Relaxed structures from a DFT study of interstitial H in amorphous In-W-Zn oxide (In:W:Zn = 3:1:2)

They can include metastable forms and reference structures, such as a clean host or a free molecule. Learned potentials proposed many of the starting structures, and made any amorphous part.

A periodic cell (HIn30O95W10Zn20, charge +1), relaxed in r2SCAN:
156
Lattice="12.5605 0 0 0 12.5605 0 0 0 12.5605" pbc="T T T"
Zn 4.741 4.922 0.081
In 4.498 11.046 0.219
O 11.415 7.246 0.267
O 4.719 0.923 0.549
In 1.592 4.779 0.497
Zn 2.672 8.132 0.668
O 0.949 9.282 0.702
O 6.537 11.755 0.678
In 10.852 4.762 0.833
H 8.141 8.322 0.832
O 12.129 0.282 0.936
O 6.629 4.531 0.93
In 8.105 2.947 1.016
O 9.79 11.749 1.23
O 7.663 7.63 1.319
Zn 5.655 7.917 1.317
W 11.845 8.586 1.396
O 4.138 9.211 1.448
O 3.579 4.263 1.496
O 2.14 6.558 1.47
In 3.232 2.128 1.582
In 1.272 11.431 1.686
O 10.194 2.9 1.844
O 7.608 1.138 1.942
O 10.128 8.945 2.023
W 5.994 0.278 2.125
O 0.277 4.184 2.071
O 9.807 5.685 2.384
O 2.148 0.555 2.488
Zn 11.155 1.283 2.455
O 4.717 11.488 2.497
O 12.16 10.418 2.57
O 5.272 6.587 2.685
O 12.382 7.553 2.693
O 5.058 1.793 2.824
In 6.461 4.91 3.04
In 3.311 5.922 3.051
In 8.964 7.529 3.141
O 7.808 3.364 3.219
In 10.091 10.824 3.232
O 2.28 10.406 3.274
O 5.921 9.205 3.45
W 4.022 9.761 3.528
O 2.451 2.937 3.626
O 12.501 2.077 3.715
In 9.775 4.052 3.685
O 10.076 0.315 3.815
W 0.693 3.757 3.799
O 6.779 12.324 3.832
O 3.538 8.107 3.994
O 1.57 5.438 4.102
O 8.679 9.492 4.197
In 8.215 1.352 4.329
O 7.526 6.343 4.292
O 4.745 4.67 4.391
Zn 5.82 7.506 4.439
In 1.783 0.925 4.507
O 11.69 4.566 4.486
Zn 7.016 10.467 4.462
In 4.431 2.655 4.61
In 12.285 6.633 4.616
In 0.529 10.26 4.666
O 10.221 7.136 4.876
O 0.742 8.313 5.143
O 4.37 10.627 5.051
O 11.013 10.517 5.178
O 0.376 12.261 5.219
O 9.51 2.761 5.261
O 6.378 2.359 5.508
O 3.569 1.123 5.644
O 1.182 3.361 5.829
Zn 11.008 12.497 5.759
Zn 8.632 6.209 5.901
O 8.617 0.119 6.143
In 9.911 8.959 6.056
Zn 4.809 5.38 6.223
Zn 4.673 12.109 6.218
O 5.278 7.278 6.318
O 2.016 10.366 6.524
O 6.875 10.49 6.479
O 0.237 5.889 6.685
O 2.878 5.417 6.771
O 8.367 7.796 6.991
Zn 0.815 7.996 6.977
In 10.122 3.039 7.211
O 6.249 0.394 7.254
O 5.82 4.176 7.324
W 1.423 4.474 7.263
O 9.485 5.126 7.258
W 6.412 2.245 7.357
O 11.395 8.136 7.375
O 10.926 0.99 7.526
O 9.53 10.613 7.453
W 8.072 11.595 7.478
Zn 3.75 7.591 7.595
In 6.569 8.562 7.568
Zn 11.141 6.229 7.716
O 1.488 0.524 7.788
O 12.092 3.546 7.841
O 8.032 2.533 7.926
O 3.777 11.995 7.938
W 1.719 11.288 7.995
O 2.471 3.187 8.241
Zn 3.346 1.36 8.343
Zn 0.062 1.683 8.295
O 2.056 7.958 8.312
O 0.047 10.818 8.414
O 4.789 9.048 8.513
O 5.228 2.257 8.796
Zn 11.65 9.239 8.914
Zn 8.789 5.632 9.031
O 7.39 10.144 8.975
O 0.997 5.104 9.101
O 8.298 12.547 9.059
O 4.264 6.356 9.207
Zn 10.039 0.855 9.306
In 5.432 4.681 9.35
In 4.754 10.916 9.443
O 10.047 2.823 9.601
O 10.654 5.893 9.618
O 2.448 10.736 9.623
O 6.953 7.745 9.701
O 9.87 9.205 9.651
In 11.784 4.033 10.012
In 1.773 6.84 10.037
O 7.407 4.881 10.106
O 0.472 2.232 10.173
W 8.242 9.013 10.296
O 3.147 1.334 10.357
In 2.418 3.395 10.414
O 0.046 8.287 10.362
In 4.823 7.91 10.526
O 5.761 12.366 10.529
Zn 8.48 3.229 10.627
Zn 10.939 7.293 10.947
In 5.171 1.674 11.12
O 4.694 3.704 11.054
O 5.095 9.845 11.228
In 1.274 9.897 11.183
O 0.051 11.735 11.247
O 9.905 12.556 11.17
O 2.53 5.289 11.291
O 8.875 7.493 11.34
O 2.754 8.265 11.281
In 7.667 12.29 11.356
In 1.414 0.77 11.496
O 8.067 10.191 11.621
O 7.448 1.896 11.653
O 12.266 4.705 11.943
In 7.595 5.977 12.138
O 9.084 4.386 12.237
O 5.542 6.727 12.176
O 11.145 9.969 12.391
W 10.972 11.747 12.44
O 1.947 2.568 12.529
O 2.436 11.519 12.46

A periodic cell (HIn30O95W10Zn20, charge +1), relaxed in HSE06:
156
Lattice="12.5605 0 0 0 12.5605 0 0 0 12.5605" pbc="T T T"
Zn 4.768 4.889 0.091
O 11.426 7.281 0.248
In 4.49 10.99 0.256
In 1.585 4.766 0.483
O 4.737 0.975 0.558
O 6.499 11.763 0.647
Zn 2.658 8.12 0.668
O 0.949 9.284 0.693
In 10.836 4.731 0.839
H 8.139 8.303 0.841
O 12.119 0.282 0.948
In 8.09 2.954 1.02
O 6.637 4.542 0.96
O 9.8 11.745 1.24
O 7.671 7.62 1.341
Zn 5.659 7.882 1.343
W 11.849 8.592 1.388
O 3.575 4.241 1.487
O 2.163 6.524 1.452
O 4.142 9.179 1.463
In 3.224 2.123 1.584
In 1.28 11.429 1.678
O 10.184 2.895 1.847
O 7.572 1.144 1.879
O 10.145 8.94 2.026
W 5.984 0.288 2.098
O 0.311 4.149 2.075
O 9.818 5.67 2.385
O 2.137 0.558 2.473
Zn 11.158 1.283 2.466
O 4.734 11.477 2.48
O 12.171 10.415 2.559
O 5.26 6.563 2.715
O 12.388 7.555 2.667
O 5.036 1.761 2.842
In 3.312 5.879 3.032
In 6.474 4.905 3.069
In 8.984 7.526 3.14
O 7.808 3.345 3.221
In 10.106 10.823 3.233
O 2.295 10.409 3.256
O 5.916 9.208 3.471
W 4.026 9.759 3.535
O 2.448 2.928 3.644
O 12.503 2.084 3.739
In 9.778 4.037 3.675
O 10.068 0.311 3.819
W 0.696 3.752 3.803
O 6.806 12.343 3.791
O 3.538 8.129 4.004
O 1.579 5.427 4.088
O 8.697 9.503 4.179
In 8.221 1.346 4.346
O 7.543 6.34 4.28
O 4.758 4.647 4.402
O 11.694 4.576 4.447
Zn 7.032 10.482 4.447
In 1.798 0.914 4.484
Zn 5.825 7.502 4.45
In 4.431 2.641 4.61
In 12.293 6.636 4.592
In 0.537 10.253 4.642
O 10.235 7.149 4.864
O 4.354 10.637 5.043
O 0.732 8.317 5.126
O 11.029 10.514 5.166
O 0.399 12.247 5.179
O 9.498 2.777 5.264
O 6.36 2.364 5.535
O 3.557 1.122 5.634
O 1.154 3.396 5.833
Zn 11.046 12.496 5.757
Zn 8.644 6.233 5.906
In 9.927 8.966 6.042
O 8.591 0.129 6.153
Zn 4.811 5.372 6.236
Zn 4.657 12.112 6.232
O 5.295 7.272 6.334
O 1.988 10.368 6.55
O 6.882 10.506 6.481
O 0.23 5.896 6.653
O 2.872 5.387 6.788
O 8.362 7.835 6.952
Zn 0.815 7.989 6.96
In 10.117 3.044 7.208
O 6.246 0.402 7.267
W 1.403 4.493 7.266
O 9.486 5.129 7.259
W 6.405 2.242 7.37
O 5.825 4.179 7.356
O 11.398 8.143 7.37
O 9.537 10.629 7.432
O 10.928 1.011 7.519
W 8.082 11.594 7.475
Zn 3.779 7.614 7.618
In 6.58 8.583 7.567
Zn 11.151 6.232 7.722
O 1.476 0.518 7.783
O 12.072 3.565 7.844
O 8.017 2.534 7.935
W 1.716 11.294 8.006
O 3.755 11.987 7.95
Zn 3.327 1.366 8.342
Zn 0.071 1.711 8.29
O 2.411 3.192 8.255
O 2.065 7.938 8.292
O 0.054 10.842 8.439
O 4.816 9.072 8.524
O 5.201 2.254 8.777
Zn 11.652 9.252 8.902
Zn 8.808 5.591 9.041
O 7.435 10.133 8.959
O 0.951 5.154 9.066
O 8.311 12.537 9.051
O 4.292 6.37 9.229
Zn 10.036 0.871 9.304
In 5.443 4.694 9.364
In 4.722 10.923 9.464
O 10.047 2.839 9.608
O 10.655 5.897 9.629
O 2.437 10.736 9.632
O 6.955 7.769 9.704
O 9.878 9.158 9.667
In 11.786 4.043 10.016
In 1.776 6.85 10.022
O 7.408 4.887 10.121
O 0.468 2.243 10.182
O 0.064 8.304 10.349
W 8.245 9.014 10.296
O 3.138 1.331 10.36
In 2.413 3.375 10.414
In 4.834 7.915 10.541
O 5.767 12.381 10.488
Zn 8.475 3.223 10.639
Zn 10.932 7.327 10.931
O 4.698 3.697 11.043
In 5.159 1.664 11.118
In 1.276 9.893 11.186
O 5.076 9.85 11.231
O 9.91 12.553 11.19
O 2.473 5.261 11.256
O 2.757 8.252 11.277
O 0.068 11.742 11.286
In 7.649 12.297 11.343
O 8.84 7.506 11.364
In 1.413 0.772 11.498
O 7.439 1.89 11.643
O 8.061 10.208 11.592
O 12.242 4.678 11.963
In 7.595 5.977 12.148
O 5.551 6.718 12.181
O 9.064 4.381 12.258
O 11.149 9.988 12.401
O 1.951 2.552 12.527
O 2.457 11.514 12.475
W 10.971 11.755 12.456

A periodic cell (In30O95W10Zn20), relaxed in r2SCAN:
155
Lattice="12.5605 0 0 0 12.5605 0 0 0 12.5605" pbc="T T T"
Zn 4.734 4.927 0.063
In 4.51 11.024 0.234
O 11.446 7.253 0.263
O 4.73 0.95 0.545
In 1.583 4.777 0.49
Zn 2.705 8.12 0.671
O 0.973 9.297 0.701
O 6.544 11.787 0.662
In 10.859 4.73 0.844
O 12.141 0.289 0.928
O 6.563 4.456 0.905
In 8.082 2.943 1.025
O 9.802 11.759 1.227
Zn 5.754 7.916 1.378
W 11.865 8.59 1.396
O 3.554 4.263 1.479
O 2.125 6.556 1.462
O 7.585 7.285 1.451
O 4.166 9.192 1.463
In 3.232 2.137 1.577
In 1.286 11.436 1.676
O 10.183 2.877 1.849
O 7.619 1.141 1.987
O 10.171 8.948 2.041
W 5.989 0.285 2.117
O 0.281 4.162 2.075
O 9.929 5.684 2.424
O 2.153 0.563 2.483
Zn 11.151 1.272 2.454
O 4.723 11.493 2.482
O 12.176 10.437 2.567
O 5.181 6.606 2.733
O 12.43 7.564 2.684
O 5.047 1.787 2.826
In 6.481 4.999 2.974
In 8.908 7.522 3.046
In 3.274 5.891 3.056
O 7.797 3.411 3.211
In 10.092 10.818 3.224
O 2.285 10.422 3.269
O 5.915 9.198 3.466
W 4.02 9.754 3.537
O 2.449 2.942 3.63
O 12.499 2.06 3.72
In 9.765 4.051 3.689
O 10.078 0.308 3.818
W 0.684 3.741 3.808
O 6.762 12.326 3.837
O 3.5 8.137 4.043
O 1.541 5.438 4.109
O 8.674 9.5 4.177
In 8.208 1.349 4.322
O 7.505 6.343 4.331
O 4.756 4.667 4.39
In 1.798 0.918 4.506
O 11.687 4.543 4.505
Zn 5.817 7.498 4.46
Zn 7.019 10.472 4.455
In 4.447 2.665 4.607
In 12.24 6.63 4.587
In 0.532 10.259 4.654
O 10.19 7.145 4.839
O 4.373 10.649 5.043
O 0.706 8.308 5.134
O 11.017 10.517 5.17
O 0.388 12.259 5.227
O 9.499 2.757 5.263
O 6.386 2.354 5.517
O 3.581 1.131 5.642
O 1.183 3.348 5.832
Zn 11.006 12.496 5.752
Zn 8.629 6.216 5.9
In 9.901 8.952 6.024
O 8.612 0.121 6.139
Zn 4.827 5.377 6.212
Zn 4.696 12.119 6.215
O 5.278 7.279 6.339
O 2.023 10.354 6.516
O 6.871 10.494 6.469
O 0.233 5.885 6.67
O 2.884 5.409 6.763
O 8.374 7.801 7.004
Zn 0.805 7.981 6.96
In 10.11 3.05 7.214
O 6.26 0.394 7.263
O 5.829 4.184 7.34
W 1.424 4.478 7.254
O 9.478 5.136 7.269
W 6.415 2.25 7.365
O 11.383 8.13 7.363
O 9.529 10.61 7.426
O 10.928 1 7.52
W 8.073 11.59 7.478
Zn 3.753 7.603 7.594
In 6.575 8.576 7.579
Zn 11.137 6.224 7.706
O 1.491 0.516 7.787
O 12.085 3.55 7.837
O 8.033 2.535 7.943
O 3.782 11.991 7.927
W 1.726 11.278 7.986
O 2.461 3.18 8.232
Zn 3.349 1.357 8.33
Zn 0.07 1.688 8.279
O 2.049 7.956 8.293
O 0.053 10.809 8.401
O 4.782 9.056 8.514
O 5.218 2.248 8.784
Zn 11.647 9.23 8.901
O 7.379 10.166 8.958
O 1.004 5.109 9.087
Zn 8.794 5.681 9.059
O 8.322 12.55 9.055
O 4.251 6.371 9.215
Zn 10.047 0.876 9.306
In 5.462 4.725 9.365
In 4.78 10.925 9.431
O 10.044 2.836 9.618
O 10.677 5.896 9.614
O 9.871 9.284 9.636
O 2.452 10.731 9.614
O 6.953 7.776 9.695
In 11.791 4.033 10.005
In 1.797 6.842 10.025
O 7.42 4.91 10.121
O 0.476 2.231 10.161
O 3.153 1.329 10.346
O 0.054 8.289 10.349
W 8.265 9.024 10.307
In 2.43 3.394 10.401
In 4.842 7.918 10.54
O 5.776 12.389 10.503
Zn 8.48 3.279 10.649
O 4.677 3.708 11.025
Zn 10.964 7.284 10.954
In 5.176 1.684 11.115
O 9.927 0.01 11.167
In 1.284 9.894 11.182
O 5.095 9.864 11.22
O 0.068 11.736 11.243
O 2.517 5.286 11.283
O 8.912 7.499 11.277
O 2.761 8.267 11.281
In 7.679 12.309 11.326
In 1.426 0.769 11.483
O 7.457 1.903 11.648
O 8.071 10.226 11.599
O 12.261 4.689 11.942
O 5.522 6.722 12.168
O 9.07 4.406 12.276
In 7.624 6.053 12.281
O 11.16 9.977 12.385
W 10.983 11.753 12.437
O 1.948 2.563 12.516
O 2.458 11.526 12.457

A periodic cell (In30O95W10Zn20), relaxed in HSE06:
155
Lattice="12.5605 0 0 0 12.5605 0 0 0 12.5605" pbc="T T T"
Zn 4.768 4.895 0.073
O 11.457 7.29 0.246
In 4.506 10.952 0.269
In 1.575 4.763 0.474
O 4.762 1.03 0.56
O 6.495 11.793 0.627
Zn 2.688 8.107 0.671
O 0.976 9.299 0.691
In 10.843 4.697 0.849
O 12.133 0.29 0.939
O 6.574 4.469 0.948
In 8.067 2.949 1.026
O 9.814 11.756 1.235
O 2.144 6.521 1.446
Zn 5.753 7.883 1.407
W 11.87 8.599 1.39
O 3.552 4.244 1.468
O 7.594 7.295 1.466
O 4.165 9.158 1.482
In 3.224 2.135 1.583
In 1.298 11.434 1.668
O 10.174 2.87 1.849
O 7.583 1.143 1.916
O 10.189 8.945 2.045
W 5.975 0.299 2.086
O 0.311 4.131 2.076
O 9.919 5.663 2.415
O 2.141 0.568 2.471
Zn 11.154 1.271 2.464
O 4.739 11.485 2.461
O 12.189 10.436 2.553
O 12.435 7.566 2.66
O 5.174 6.578 2.764
O 5.021 1.753 2.854
In 6.488 4.98 3.016
In 3.279 5.84 3.031
In 8.923 7.519 3.043
O 7.799 3.382 3.219
In 10.105 10.817 3.224
O 2.299 10.423 3.252
O 5.91 9.202 3.487
W 4.026 9.757 3.548
O 2.445 2.934 3.648
O 12.5 2.071 3.741
In 9.767 4.034 3.678
O 10.07 0.304 3.82
W 0.685 3.741 3.81
O 6.788 12.347 3.794
O 1.552 5.427 4.092
O 3.509 8.165 4.068
O 8.688 9.513 4.16
In 8.213 1.342 4.337
O 7.519 6.334 4.322
O 4.765 4.639 4.405
Zn 7.034 10.492 4.441
In 1.808 0.911 4.485
O 11.69 4.557 4.465
Zn 5.824 7.494 4.471
In 4.443 2.648 4.615
In 12.249 6.637 4.565
In 0.539 10.254 4.63
O 10.202 7.159 4.821
O 4.36 10.668 5.035
O 0.699 8.314 5.116
O 11.032 10.514 5.156
O 0.407 12.247 5.186
O 9.492 2.768 5.264
O 6.366 2.357 5.545
O 3.561 1.132 5.643
Zn 11.038 12.496 5.747
O 1.154 3.382 5.835
Zn 8.642 6.239 5.901
In 9.914 8.96 6.007
O 8.586 0.129 6.149
Zn 4.828 5.368 6.227
Zn 4.679 12.125 6.233
O 5.296 7.27 6.354
O 1.997 10.36 6.541
O 6.88 10.51 6.47
O 0.227 5.891 6.637
O 2.876 5.381 6.778
Zn 0.806 7.976 6.943
O 8.369 7.84 6.96
In 10.107 3.053 7.209
O 6.256 0.4 7.277
W 1.404 4.497 7.256
O 9.483 5.138 7.266
W 6.409 2.245 7.378
O 5.83 4.181 7.369
O 11.386 8.137 7.354
O 9.538 10.627 7.408
O 10.929 1.02 7.515
W 8.083 11.588 7.477
Zn 3.781 7.622 7.617
In 6.587 8.596 7.577
Zn 11.149 6.228 7.711
O 1.477 0.509 7.785
O 12.066 3.569 7.84
O 8.021 2.535 7.947
O 3.76 11.984 7.943
W 1.725 11.284 7.999
O 2.404 3.186 8.245
Zn 3.329 1.364 8.329
Zn 0.076 1.714 8.276
O 2.058 7.934 8.274
O 0.062 10.829 8.427
O 4.808 9.076 8.52
O 5.196 2.242 8.769
Zn 11.648 9.242 8.887
O 7.418 10.158 8.942
O 0.959 5.157 9.052
Zn 8.814 5.633 9.065
O 8.332 12.54 9.051
O 4.282 6.379 9.234
Zn 10.042 0.892 9.306
In 5.475 4.733 9.378
In 4.746 10.927 9.453
O 10.045 2.851 9.627
O 10.679 5.9 9.623
O 9.873 9.243 9.643
O 2.444 10.728 9.624
O 6.956 7.801 9.694
In 11.793 4.042 10.008
In 1.795 6.852 10.011
O 7.422 4.908 10.125
O 0.474 2.244 10.17
O 0.068 8.304 10.336
W 8.266 9.025 10.306
O 3.144 1.328 10.35
In 2.427 3.375 10.401
O 5.774 12.398 10.469
In 4.855 7.914 10.554
Zn 8.473 3.274 10.66
Zn 10.954 7.316 10.94
O 4.681 3.701 11.014
In 5.166 1.674 11.111
O 9.936 0.006 11.185
O 2.459 5.26 11.247
In 1.285 9.889 11.184
O 5.083 9.858 11.221
O 8.883 7.513 11.296
O 2.763 8.254 11.277
O 0.09 11.741 11.281
In 7.661 12.315 11.312
In 1.427 0.772 11.487
O 7.449 1.896 11.636
O 8.068 10.242 11.571
O 12.237 4.664 11.961
O 5.537 6.71 12.173
O 9.048 4.405 12.296
In 7.633 6.066 12.313
O 11.167 9.995 12.394
O 1.953 2.548 12.516
O 2.488 11.523 12.474
W 10.985 11.761 12.453

A periodic cell (HIn30O95W10Zn20, charge +1), relaxed in r2SCAN:
156
Lattice="12.5605 0 0 0 12.5605 0 0 0 12.5605" pbc="T T T"
Zn 4.754 4.904 0.083
In 4.536 11.023 0.18
O 11.424 7.265 0.275
In 1.595 4.785 0.497
O 4.735 0.94 0.567
Zn 2.674 8.138 0.685
O 0.964 9.296 0.705
O 6.533 11.737 0.686
In 10.861 4.738 0.844
H 8.143 8.284 0.807
O 12.156 0.293 0.923
O 6.63 4.508 0.928
In 8.111 2.923 1
O 9.817 11.778 1.236
O 7.665 7.614 1.324
Zn 5.665 7.908 1.307
W 11.856 8.602 1.405
O 4.157 9.207 1.437
O 3.585 4.268 1.501
O 2.141 6.558 1.473
In 3.24 2.136 1.589
In 1.299 11.428 1.68
O 7.603 1.123 1.925
O 10.196 2.888 1.85
O 10.139 8.956 2.022
W 5.987 0.272 2.13
O 0.281 4.179 2.067
Zn 11.163 1.275 2.45
O 9.812 5.676 2.378
O 2.162 0.554 2.485
O 4.721 11.478 2.504
O 12.171 10.432 2.57
O 5.278 6.576 2.673
O 12.402 7.57 2.696
O 5.056 1.785 2.845
In 6.46 4.891 3.034
In 3.315 5.924 3.054
In 8.973 7.532 3.129
O 7.808 3.342 3.213
In 10.101 10.844 3.23
O 2.287 10.403 3.276
O 5.929 9.197 3.463
W 4.034 9.758 3.526
O 2.454 2.935 3.638
O 12.509 2.069 3.708
In 9.767 4.049 3.688
O 10.081 0.332 3.831
W 0.689 3.752 3.8
O 6.787 12.327 3.838
O 3.539 8.101 3.974
O 1.571 5.435 4.101
O 8.693 9.511 4.173
In 8.213 1.36 4.341
O 7.54 6.323 4.262
O 4.749 4.667 4.395
Zn 5.837 7.487 4.432
In 1.795 0.923 4.502
O 11.689 4.56 4.477
Zn 7.026 10.466 4.462
In 4.432 2.652 4.625
In 12.299 6.63 4.611
In 0.545 10.266 4.672
O 10.243 7.134 4.846
O 4.367 10.617 5.056
O 0.733 8.319 5.164
O 11.028 10.536 5.178
O 0.394 12.266 5.232
O 9.49 2.787 5.29
O 6.38 2.344 5.518
O 3.569 1.121 5.663
O 1.164 3.366 5.831
Zn 11.027 12.519 5.764
Zn 8.655 6.184 5.864
In 9.94 8.964 6.023
O 8.606 0.118 6.157
Zn 4.791 5.366 6.232
Zn 4.666 12.098 6.222
O 5.274 7.259 6.306
O 2.029 10.373 6.529
O 6.852 10.487 6.488
O 0.206 5.889 6.693
O 2.853 5.421 6.776
O 8.368 7.825 6.841
Zn 0.803 7.963 6.992
O 6.238 0.378 7.264
In 10.078 3.075 7.254
O 5.781 4.142 7.331
W 1.4 4.473 7.27
O 9.41 5.164 7.31
W 6.396 2.229 7.367
O 11.379 8.125 7.39
O 9.502 10.589 7.446
O 10.919 0.996 7.524
In 6.597 8.524 7.542
W 8.056 11.585 7.472
Zn 3.755 7.561 7.595
Zn 11.09 6.216 7.732
O 1.494 0.518 7.827
O 12.07 3.555 7.845
O 8.009 2.514 7.952
W 1.744 11.279 8.01
O 3.795 11.972 7.956
O 2.449 3.19 8.244
Zn 0.049 1.686 8.304
O 2.063 7.942 8.315
Zn 3.34 1.35 8.36
O 0.072 10.807 8.434
O 4.831 8.97 8.552
O 5.218 2.228 8.816
Zn 11.691 9.22 8.913
Zn 8.614 5.967 9.023
O 7.358 10.09 9.002
O 0.966 5.11 9.107
O 8.279 12.513 9.071
O 4.29 6.323 9.199
Zn 10.028 0.833 9.296
In 5.446 4.645 9.371
O 7.271 7.569 9.447
In 4.797 10.862 9.434
O 10.047 2.796 9.597
O 10.575 5.917 9.636
O 2.484 10.695 9.624
O 9.927 9.281 9.692
In 11.743 4.049 10.012
In 1.743 6.837 10.046
O 7.399 4.862 10.134
O 0.456 2.249 10.184
W 8.31 9.012 10.29
O 3.131 1.337 10.367
In 2.4 3.399 10.415
O 0.059 8.282 10.377
In 4.774 7.863 10.533
Zn 8.476 3.251 10.587
O 5.711 12.314 10.599
Zn 10.983 7.243 10.969
In 5.159 1.659 11.127
O 4.672 3.687 11.067
O 5.164 9.768 11.222
In 1.292 9.904 11.19
O 0.07 11.735 11.248
O 9.92 12.554 11.164
O 2.527 5.295 11.286
O 2.751 8.252 11.292
O 8.846 7.538 11.403
In 7.661 12.287 11.359
In 1.404 0.785 11.51
O 7.447 1.885 11.627
O 8.084 10.209 11.598
O 12.259 4.739 11.933
In 7.61 5.941 12.145
O 5.568 6.714 12.15
O 9.097 4.364 12.241
O 11.155 9.981 12.394
W 10.987 11.756 12.435
O 1.944 2.579 12.541
O 2.47 11.51 12.453

A periodic cell (HIn30O95W10Zn20, charge +1), relaxed in HSE06:
156
Lattice="12.5605 0 0 0 12.5605 0 0 0 12.5605" pbc="T T T"
Zn 4.706 4.861 0.086
O 11.363 7.345 0.189
In 4.543 10.904 0.235
In 1.563 4.772 0.49
O 4.763 1.029 0.586
O 6.474 11.749 0.641
Zn 2.641 8.114 0.692
O 0.952 9.284 0.68
In 10.816 4.717 0.839
H 8.081 8.121 0.803
O 12.168 0.309 0.933
In 8.082 2.911 1.007
O 6.583 4.47 0.966
O 9.837 11.809 1.237
O 7.618 7.559 1.445
Zn 5.645 7.842 1.355
W 11.827 8.62 1.363
O 3.548 4.242 1.51
O 2.148 6.519 1.468
O 4.152 9.147 1.471
In 3.222 2.132 1.601
In 1.317 11.414 1.664
O 10.176 2.882 1.842
O 7.559 1.11 1.861
O 10.138 8.968 2.011
W 5.963 0.28 2.099
O 0.3 4.132 2.076
Zn 11.157 1.278 2.449
O 9.826 5.661 2.384
O 2.148 0.552 2.468
O 12.177 10.426 2.538
O 4.738 11.454 2.486
O 12.366 7.548 2.616
O 5.244 6.539 2.737
O 5.019 1.738 2.88
In 6.462 4.874 3.067
In 3.299 5.873 3.051
In 8.985 7.534 3.133
O 7.803 3.312 3.213
In 10.11 10.855 3.217
O 2.299 10.404 3.26
O 5.913 9.2 3.518
W 4.035 9.749 3.556
O 12.496 2.069 3.736
O 2.438 2.915 3.671
In 9.76 4.028 3.675
O 10.068 0.338 3.831
W 0.674 3.734 3.808
O 6.802 12.35 3.807
O 3.526 8.125 4.015
O 1.562 5.42 4.089
O 8.713 9.54 4.143
O 7.557 6.293 4.255
In 8.211 1.348 4.372
O 4.754 4.628 4.414
O 11.681 4.562 4.446
In 1.819 0.903 4.48
Zn 5.868 7.474 4.456
Zn 7.048 10.488 4.457
In 4.429 2.63 4.639
In 12.305 6.633 4.552
In 0.546 10.265 4.637
O 10.265 7.151 4.82
O 0.705 8.326 5.122
O 4.337 10.63 5.065
O 11.041 10.549 5.157
O 0.414 12.257 5.186
O 9.466 2.806 5.3
O 6.369 2.348 5.55
O 3.559 1.115 5.668
O 1.124 3.397 5.841
Zn 11.06 12.536 5.751
Zn 8.676 6.203 5.862
In 9.968 8.979 5.99
O 8.615 0.094 6.179
Zn 4.796 5.356 6.241
Zn 4.674 12.107 6.241
O 5.308 7.247 6.33
O 6.885 10.506 6.507
O 1.984 10.377 6.558
O 0.198 5.905 6.655
O 8.356 7.889 6.71
O 2.849 5.384 6.782
Zn 0.806 7.957 6.954
O 6.256 0.388 7.283
In 10.072 3.094 7.256
W 1.374 4.502 7.265
O 9.416 5.184 7.319
W 6.394 2.224 7.385
O 5.79 4.149 7.363
O 11.389 8.149 7.381
O 10.936 1.034 7.513
In 6.644 8.539 7.547
O 9.552 10.584 7.485
W 8.103 11.564 7.496
Zn 3.814 7.611 7.591
Zn 11.1 6.235 7.735
O 1.498 0.517 7.821
O 12.048 3.594 7.852
O 7.996 2.52 7.969
W 1.762 11.291 8.027
O 3.787 11.957 7.966
O 2.103 7.931 8.247
Zn 0.075 1.73 8.286
O 2.381 3.202 8.259
Zn 3.325 1.361 8.354
O 0.099 10.86 8.493
O 4.891 8.979 8.587
O 5.183 2.225 8.79
Zn 11.674 9.285 8.878
Zn 8.618 5.951 9.033
O 7.418 10.067 9.001
O 0.928 5.179 9.074
O 8.317 12.514 9.069
O 4.288 6.343 9.24
Zn 10.056 0.869 9.294
In 5.435 4.657 9.374
O 7.373 7.558 9.352
In 4.794 10.863 9.456
O 10.047 2.835 9.594
O 2.512 10.684 9.629
O 10.571 5.932 9.659
O 9.985 8.978 9.811
In 11.746 4.07 10.012
In 1.841 6.849 9.987
O 0.446 2.276 10.19
O 7.373 4.866 10.154
O 0.175 8.329 10.294
W 8.314 8.995 10.334
O 3.108 1.337 10.368
In 2.387 3.387 10.411
O 5.723 12.35 10.528
Zn 8.467 3.252 10.588
In 4.792 7.87 10.566
Zn 11.171 7.287 10.856
O 4.658 3.676 11.044
In 5.125 1.647 11.127
O 9.992 0.061 11.174
O 5.245 9.76 11.231
In 1.328 9.914 11.191
O 2.473 5.269 11.27
O 2.79 8.248 11.296
O 0.121 11.746 11.294
In 7.645 12.335 11.325
In 1.393 0.806 11.513
O 8.223 10.351 11.493
O 7.438 1.891 11.614
O 8.467 7.649 11.583
O 12.219 4.736 11.956
In 7.517 5.87 12.169
O 5.512 6.678 12.177
O 9.043 4.36 12.268
O 11.164 10.026 12.385
W 11.001 11.793 12.446
O 1.944 2.568 12.541
O 2.526 11.471 12.473
